DFT results

Mo2TiSe3Te3 [#8]
functional: r2SCAN+rVV10
ΔHf: -0.6 eV/atom

Sn3SeTe2 [#71]
functional: PET-OMAD-S (machine-learned potential)
ΔHf: -0.3 eV/atom

ZrSnSi4CGe5 [R3]
functional: MACE-MPA-0 (machine-learned potential)
remark: doubtful: it relaxed to a cell whose proportions differ from the given one's by over 8%
ΔHf: 0.2 eV/atom

SrSnS3 [#221]
functional: DFT-HSE06
ΔHf: -0.8 eV/atom